DFT results

FrYO2 [P63/mmc], neutral vacant Fr site (Va_Fr), 32-atom cell, from the pure elements / HSE06 hybrid DFT (remark: doubtful: it includes the strain energy of another functional's geometry) / defect formation enthalpy ΔHf 2.46 eV
CeCuAl [P-62m], neutral vacant Cu site (Va_Cu) (next to 3 Al and 6 Ce), 27-atom cell, from the pure elements / DFT (PBEsol) / defect formation enthalpy ΔHf 0.76 eV
Cd3Hg3S5Te [P3m1], neutral Cd antisite on the Hg site (Cd_Hg) (site 1 of 3), 36-atom cell, from the pure elements / r2SCAN meta-GGA / defect formation enthalpy ΔHf -1.17 eV
Mg2Pd3Sn2 [R3m], neutral Mg antisite on the Pd site (Mg_Pd) (site 1 of 3), 28-atom cell, from the pure elements / r2SCAN meta-GGA (remark: doubtful) / defect formation enthalpy ΔHf 1.98 eV
ZrCo4P2 [P42/mnm], neutral P vacancy, 28-atom cell, from the pure elements / SevenNet-l3i5 (machine-learned potential) / defect formation enthalpy ΔHf 3.44 eV
Be12W [I4/mmm], neutral Be vacancy (12-fold site), 52-atom cell, W-rich / DFT (PBEsol) / defect formation enthalpy ΔHf 1.61 eV
Sr8AuAs5 [I-4], neutral As vacancy (site 2 of 2), 28-atom cell, from the pure elements / r2SCAN meta-GGA / defect formation enthalpy ΔHf 3.46 eV
RbKAuP [Ama2], neutral Au antisite on the K site (Au_K), 32-atom cell, from the pure elements / r2SCAN meta-GGA / defect formation enthalpy ΔHf 0.73 eV
HfAgZn14 [Amm2], neutral Ag-on-Zn antisite (next to 11 Zn), 32-atom cell, from the pure elements / r2SCAN meta-GGA / defect formation enthalpy ΔHf -0.07 eV
Ca6RhPt [Amm2], neutral Ca self-interstitial (Ca_i), 24-atom cell, from the pure elements / TM (remark: doubtful: it includes the strain energy of another functional's geometry) / defect formation enthalpy ΔHf 2.10 eV
Sr2NiGe [R3m], neutral Ni-on-Ge antisite, 28-atom cell, from the pure elements / SevenNet-l3i5 (machine-learned potential) / defect formation enthalpy ΔHf 1.70 eV
Zr2Ir3PtSi4 [P-4m2], neutral Zr-on-Ir antisite (4-fold site), 40-atom cell, from the pure elements / AM05 (remark: doubtful: it includes the strain energy of another functional's geometry) / defect formation enthalpy ΔHf 1.22 eV
Y3Ir2In4 [P-6], neutral vacant Y site (Va_Y), 27-atom cell, from the pure elements / DFT (PBEsol) / defect formation enthalpy ΔHf 3.59 eV
Ti7Co6 [R-3m], neutral Ti vacancy (6-fold site), 52-atom cell, Co-rich / BEEF-vdW (remark: doubtful: it includes the strain energy of another functional's geometry) / defect formation enthalpy ΔHf 1.41 eV
CaY2Ag6 [P6/mmm], neutral Y-on-Ag antisite, 27-atom cell, from the pure elements / MACE-MPA-0 (machine-learned potential) / defect formation enthalpy ΔHf 0.87 eV
Cr2GaSe4 [Fd-3m], neutral Ga antisite on the Se site (Ga_Se), 28-atom cell, from the pure elements / HSE06 hybrid DFT (remark: doubtful: it includes the strain energy of another functional's geometry) / defect formation enthalpy ΔHf 1.93 eV
ordered In0.125Ga0.875P0.625As0.375 [Cm], neutral In antisite on the As site (In_As) (site 2 of 3), 32-atom cell, from the pure elements / r2SCAN meta-GGA (remark: doubtful) / defect formation enthalpy ΔHf 2.47 eV
InGa5P6 [Pmm2], neutral P-on-Ga antisite (site 3 of 3), 24-atom cell, from the pure elements / SevenNet-0 (machine-learned potential) / defect formation enthalpy ΔHf 1.32 eV
AuSnSb [P3m1], neutral vacant Sb site (Va_Sb), 27-atom cell, from the pure elements / r2SCAN meta-GGA / defect formation enthalpy ΔHf 0.80 eV
PtCuAl2 [Fm-3m], neutral Pt vacancy, 32-atom cell, from the pure elements / PET-OMat-S (machine-learned potential) / defect formation enthalpy ΔHf 2.82 eV
Ca2MgPt7P3 [I-4m2], neutral vacant Ca site (Va_Ca), 26-atom cell, from the pure elements / MS-B86bl (remark: doubtful: it includes the strain energy of another functional's geometry) / defect formation enthalpy ΔHf 3.79 eV
Sr2Pt4NiGe3 [P-4m2], neutral Ge vacancy (4-fold site), 30-atom cell, from the pure elements / BEEF-vdW (remark: doubtful: it includes the strain energy of another functional's geometry) / defect formation enthalpy ΔHf 1.40 eV
Hf2SnS4Se2 [Cm], neutral vacant Hf site (Va_Hf) (site 2 of 2), 27-atom cell, from the pure elements / r²SCAN+rVV10 (remark: doubtful: it includes the strain energy of another functional's geometry) / defect formation enthalpy ΔHf 7.14 eV
MgMnSi [P4/nmm], neutral vacant Si site (Va_Si), 24-atom cell, from the pure elements / DFT-LDA (remark: doubtful: it includes the strain energy of another functional's geometry) / defect formation enthalpy ΔHf 2.74 eV
ScFeAl2 [P4/mmm], neutral vacant Fe site (Va_Fe), 32-atom cell, from the pure elements / DFT (PBEsol) / defect formation enthalpy ΔHf 0.91 eV
La3YGa4 [P4/mmm], neutral C interstitial, 32-atom cell, from the pure elements / PET-OMat-S (machine-learned potential) / defect formation enthalpy ΔHf 0.32 eV
Y3Sc2In2N7 [R3m], neutral H interstitial (H_i), 42-atom cell, from the pure elements / r2SCAN meta-GGA / defect formation enthalpy ΔHf 1.20 eV
Sr2As [I4/mmm], neutral Sr vacancy (9-fold site), 30-atom cell, As-rich / DFT-LDA (remark: doubtful: it includes the strain energy of another functional's geometry) / defect formation enthalpy ΔHf 0.18 eV
Ra2LuMoO6 [Fm-3m], neutral Lu vacancy, 40-atom cell, from the pure elements / r2SCAN meta-GGA / defect formation enthalpy ΔHf 5.13 eV
La2Pd4InSi3 [P-4m2], neutral H interstitial (H_i), 30-atom cell, from the pure elements / PET-OMAD-S (machine-learned potential) / defect formation enthalpy ΔHf 0.12 eV
ZrPt6Zn5 [C2/m], neutral vacant Zn site (Va_Zn) (site 2 of 3), 36-atom cell, from the pure elements / r²SCAN+SOC (remark: doubtful: it includes the strain energy of another functional's geometry) / defect formation enthalpy ΔHf 1.25 eV
Ta2V3Co [R-3m], neutral V vacancy, 24-atom cell, from the pure elements / HSE06 hybrid DFT (remark: doubtful: it includes the strain energy of another functional's geometry) / defect formation enthalpy ΔHf 2.68 eV